Simulation summary

manganese aluminum (space group Pm-3m, no. 221), In dopant on an Al site, site fraction 1/16
functional: PBEsol
density of states N(E) averaged over approximately EF ± 0.4 eV: 0.977 states/eV per atom
spin polarization P close to the Fermi level: -73.71 %
total spin magnetic moment of the cell: 29.63 μB
largest on-site spin moment: 1.866 μB

Ta4WC2N3 (space group P3m1, no. 156), neutral vacant W site, 40-atom host supercell
functional: HSE06
density of states N(E) averaged over approximately EF ± 0.4 eV: 0.314 states/eV per atom

rutile vanadium dioxide (space group P42/mnm, no. 136), Ru dopant on a vanadium site, Ru doping level: 25%
functional: MS2
remark: doubtful
density of states N(E) averaged over approximately EF ± 0.4 eV: 0.430 states/eV per atom
spin polarization P close to the Fermi level: 82.62 %
total spin magnetic moment of the cell: 1.002 μB
largest on-site spin moment: 1.034 μB

Mg2InN (space group R-3m, no. 166), neutral vacant In site, 28-atom host supercell
functional: SOGGA
density of states N(E) averaged over approximately EF ± 0.4 eV: 0.276 states/eV per atom

ordered Zr0.25Ti0.75PtSi (space group Pm, no. 6), neutral Zr antisite on the Pt site (site 2 of 4), 24-atom host supercell
functional: r²SCAN+SOC
density of states N(E) averaged over approximately EF ± 0.4 eV: 0.484 states/eV per atom

SrIrZn2 (space group P63/mmc, no. 194), Au dopant on a Zn site, site fraction 1/16
functional: HSE06
remark: doubtful: the cells may differ in a second way, such as a distortion that only some of them made, so their differences needn't come from the stated change
density of states N(E) averaged over approximately EF ± 0.4 eV: 0.411 states/eV per atom

FeCo5Al6 (space group Cmmm, no. 65)
functional: r²SCAN-L
density of states N(E) averaged over approximately EF ± 0.4 eV: 0.343 states/eV per atom

Ti6NbMoC4 (space group R3m, no. 160), neutral vacant Ti site (site 1 of 2), 24-atom host supercell
functional: PBEsol
density of states N(E) averaged over approximately EF ± 0.4 eV: 0.648 states/eV per atom